[PBEsol] Li₂ZnSiSe₂Te₂ (C2): calculated electronic band gap = 1.33 eV